Calculated properties

Compound & Space group & Theory & Remark & Result \\
\hline
NH$_{6}$B$_{11}$O$_{18}$ & C2/c & r2SCAN+rVV10 shifted to the HSE06 gap & - & optical absorption edge at 1 μm⁻¹ (direct transitions only) 8.27 eV; calculated absorption onset relative to the band gap 0.60 eV; optical absorption edge at 10 μm⁻¹ (direct transitions only) 8.58 eV; direct contribution to the absorption coefficient at 589 nm 0.00 per μm; theoretical maximum power conversion efficiency of a 0.5 μm thick solar cell from direct absorption 0.0 % \\
PaCeRb$_{2}$Te$_{4}$ & P2/m & r2SCAN+rVV10 & - & N(E$_{F}$) 0.29 per eV per atom \\
SnDyCsI$_{6}$ & P312 & r2SCAN+rVV10 shifted to the HSE06 gap & 4f levels left out & optical absorption edge at 1 μm⁻¹ (direct transitions only) 3.46 eV; calculated absorption onset relative to the band gap 0.00 eV; optical absorption edge at 10 μm⁻¹ (direct transitions only) 3.54 eV; direct contribution to the absorption coefficient at 589 nm 0.00 per μm; theoretical maximum power conversion efficiency of a 0.5 μm thick solar cell from direct absorption 1.4 % \\
SnPu$_{2}$Cl$_{8}$ & C2/m & r2SCAN+rVV10 & - & number of electrons in occupied 3p states per Cl atom 5.3; centre of gravity of the occupied Cl 3p states with respect to the top of the valence band -3.51 eV \\